First-principles data

DFT-PBEsol predicts that In4S3Se (Pm) has a minimum first-shell distance around In of 2.510 Å and a maximum distance from In to its first-shell neighbors of 2.779 Å.